First-principles data

## bismuth mercury oxide BiHgO$_{3}$ (space group R-3c, no. 167), (10-17) surface plane
r²SCAN results
surface energy: 0.37 J/m²

## beta-HfMo2O8 (space group C2/c)
r²SCAN results
formation energy: -2.55 eV per atom

## Ag2MgGeO4 (space group Pc)
HSE results
calculated least direct gap: 2.32 eV

## CdSiN2 (space group Pna21)
HSE06 with spin-orbit coupling where it matters, at 300 K results
density-of-states mass of the electrons in HSE06: 0.34 mₑ

## orthorhombic strontium stannate (space group Pnma, no. 62)
r²SCAN results
shear modulus: 86 GPa
Young's modulus: 218 GPa

## bismuth scandium sulfide BiSc$_{6}$S$_{3}$ (space group P2$_{1}$/m, no. 11)
r²SCAN results
shear modulus: 40 GPa
Young's modulus: 103 GPa

## C$_{6}$N$_{4}$S$_{2}$Cl$_{2}$ (space group P2$_{1}$/c, no. 14)
r²SCAN+rVV10 results
lattice energy: 118.5 kJ/mol

## cesium terbium sulfide CsTbS$_{2}$ (space group P6$_{3}$/mmc, no. 194), (10-10) surface plane, against: GaAs
r²SCAN+rVV10 results
remark: 4f levels left out
semilocal ionisation energy: 4.32 eV
semilocal electron affinity: 1.84 eV

## CaH(BH4) (space group Pmn21)
r²SCAN results
magnetic moment: 0.00 μB per atom

## copper manganese telluride Cu$_{3}$Mn$_{3}$Te$_{8}$ (space group R-3m, no. 166)
r²SCAN results
calculated band gap: 0.00 eV

## Ba-Ir-Ga compound BaIr$_{3}$Ga$_{2}$ (space group P6/mmm, no. 191)
r²SCAN results
bulk modulus: 155 GPa

## Au-Ga compound AuGa (space group Pnma, no. 62), (100) surface plane
RPBE results
work function: 4.26 eV

## MgZr2N3 (space group Pnma)
r²SCAN results
formation energy: -1.74 eV per atom

## ZnAlSbS (space group R3m), (01-18) surface
r²SCAN results
surface energy: 0.49 J/m²

## AlZnAsSe(11-20) (space group R3m, no. 160)
r²SCAN results
ionization energy: 5.78 eV

## germanium monoxide (space group P2$_{1}$2$_{1}$2$_{1}$, no. 19)
r²SCAN results
elongation of the equilibrium shape: 1.08
flatness of the equilibrium shape: 1.189
share of the equilibrium shape on its main form of face: 34 %
mean surface energy of the equilibrium shape: 0.31 J/m²
formation energy of a 5 nm particle: -1.133 eV per atom
sphericity of the equilibrium shape: 0.89